Calculated properties

a free-standing (110) film of 6 cation layers cut from tetragonal (P42/nmc) HfO2, indexed on a 3.6 × 3.6 × 5.2 Å cell, with 2 H2O taken up on each face per 26 Å² cell / r2SCAN on r2SCAN+rVV10 geometries (remark: not checked against measurements; it may have no barrier to the lower form; sensitive to the arrangement of H; only metastable) / vacuum-level difference ΔE_vac between the two sides (absolute value) 0.00 eV
unsupported 6-cation-layer Hf0.5Zr0.5O2 (001) slab cleaved from the tetragonal P42/nmc phase, planes indexed in a 3.6 × 3.6 × 5.2 Å lattice, alternating hafnium and zirconium planes, NH replacing oxygen at 2 site(s) per 26 Å² on each face / r2SCAN on r2SCAN+rVV10 geometries (remark: not checked against measurements; it may have no barrier to the lower form; sensitive to the arrangement of H; only metastable) / vacuum-level difference ΔE_vac between the two sides (absolute value) 0.00 eV
a free-standing (100) film of 6 cation layers cut from polar orthorhombic (Pca21) ZrO2, polar axis c, with 2 HF taken up on each face per 26 Å² cell / r2SCAN+rVV10 (remark: not checked against measurements; sensitive to the arrangement of H) / vacuum-level difference ΔE_vac between the two sides (absolute value) 0.00 eV / ionization energy shift with respect to the bare film (referenced to the bulk band edge, average of both faces) -0.17 eV
a free-standing (10-10) film of 6 cation layers cut from wurtzite (P63mc) ZnO, 2×1 cell, with 1 H2O taken up on each face per 34 Å² cell / r2SCAN on r2SCAN+rVV10 geometries (remark: not checked against measurements; sensitive to the arrangement of H) / vacuum-level difference ΔE_vac between the two sides (absolute value) 0.02 eV
isolated TiO2(001) slab of 6 cation layers cleaved from bulk anatase (I41/amd), (2×2) surface cell of 57 Å², 1 NH3 adsorbed per side / r2SCAN on r2SCAN+rVV10 geometries (remark: not checked against measurements; sensitive to the arrangement of H) / vacuum-level difference ΔE_vac between the two sides (absolute value) 0.00 eV
(11-20)-cut slab of B4 (wurtzite, P63mc) GaN with 10 cationic layers and vacuum on both sides, NH3 uptake: 1 per 29 Å² per face / PBEsol on r2SCAN+rVV10 geometries (remark: not checked against measurements; sensitive to the arrangement of H) / vacuum-level difference ΔE_vac between the two sides (absolute value) 0.00 eV